{"formula": "fluorinated (111) face of bixbyite-structured Y2O3 carrying 3.1 bridging fluorine atoms per square nanometer", "case": "surface Y atom (bonded to 5 O, and to O of the adsorbate; 1.4 Å below the adsorbate-free surface's top heavy atom; one of 3 alike) beside reacted acetic acid (split into C2H3O2 (on Y) and H (on O)), coverage 0.52 × 10¹⁴ cm⁻²", "xc": "r2SCAN+rVV10", "remark": "other products may be lower", "minimum bond distance r_min(Y–O) [angstrom]": 2.23, "longest Y–O bond length [angstrom]": 2.34, "Y–O bond length to the adsorbate [angstrom]": 2.58}